Calculated properties

Ti2FeN (P63/mmc) was studied in DFT-r2SCAN (remark: doubtful), where its volume equals 12.1 Å³ per atom.